Computed values

compound  system  method  remark  result
mono-H-terminated Si(100)-(2×1) (one H bonded to each dimer atom)  etch step (*O)2(*SiH)SiH + H2O2(g) → (*O)2SiH(OH) + *SiH(OH) (H2O2 breaking the Si-Si dimer bond; O inserted in two of its back bonds), 1.18 nm² cell  r2SCAN+rVV10  its electronic state is in doubt  Si-O distance at the transition state (a bond that the reaction forms, shorter of two) 1.91 Å; Si-O distance at the transition state (a bond that the reaction forms, longer of two) 3.26 Å; r‡(O-O), bond cleaved in the reaction 1.81 Å; r‡(Si-Si), bond cleaved in the reaction 2.42 Å; lower bound on the magnitude of the transition-state imaginary frequency 420 cm^-1
α-cristobalite SiO2(101) with 4.9 Si-H per nm²  etch step (*O)3SiH + H2O(g) → (*O)3Si(OH) + H2(g) (H2O replacing H), 1.63 nm² cell  r2SCAN+rVV10  -  Si-O distance at the transition state (a bond that the reaction forms) 1.84 Å; H-H distance at the transition state (a bond that the reaction forms) 1.13 Å; scissile O–H bond length in the transition structure 1.13 Å; scissile Si–H bond length in the transition structure 1.69 Å; TS imaginary frequency (lower bound) 1162 cm^-1
(2×1)-reconstructed Si0.5Ge0.5(100) surface with each dimer atom terminated by one hydrogen atom  etch step (*Ge)2Si(OH)2 + H2O(g) → (*Ge)Si(OH)3 + *GeH (H2O breaking the Si-Ge back bond; once the site has reacted with 1 H2O), at the Si that starts bonded to O at 1.64, O at 1.65, Ge at 2.38 and Ge at 2.39 Å, whose 2.38 Å bond breaks, 1.22 nm² cell  r2SCAN+rVV10  one random arrangement of the alloy  Si-O distance at the transition state (a bond that the reaction forms) 1.81 Å; Ge-H distance at the transition state (a bond that the reaction forms) 2.33 Å; scissile O–H bond length in the transition structure 0.98 Å; scissile Si–Ge bond length in the transition structure 3.14 Å
β-Si3N4(0001) with 6.0 OH and 6.0 NH per nm²  etch step (*N)2(*NH)SiF + H2O(g) → (*N)(*NH)SiF(OH) + *NH (H2O breaking the Si-N back bond (to *N)), 1.50 nm² cell  r2SCAN+rVV10  the saddle covers only a later part of the step; the saddle may be that of another motion; the surface is metastable, as it has a lower form  Si-O distance at the transition state (a bond that the reaction forms) 1.75 Å; N-H distance at the transition state (a bond that the reaction forms) 1.03 Å; scissile O–H bond length in the transition structure 2.86 Å; scissile Si–N bond length in the transition structure 1.93 Å; TS imaginary frequency (lower bound) 411 cm^-1